Calculated properties

RhSb3Se4S4 (C2/m)
functional: LDA
remark: doubtful: it includes the strain energy of another functional's geometry
energy of mixing from RhSb3S8 and RhSb3Se8 in the R-3m structure: 0.531 meV/atom